| formula | space group | experiment | theory | result |
|---|---|---|---|---|
| Cr$_{4}$Tl$_{13}$Sb$_{4}$ | No. 119 | - | PBE | lattice constant a 9.589 Å; lattice constant c 13.35 Å |
| NiAs-type MgTe | P63/mmc | MgTe (wurtzite, P63mc): density 3.85 g/cm³ | PBEsol | lattice constant a 4.180 Å; lattice constant c 6.812 Å; density 4.894 g/cm³; mean distance to the nearest neighbour 2.954 Å; shortest distance from Te to its first shell of neighbours 2.954 Å; longest distance from Te to its first shell of neighbours 2.954 Å |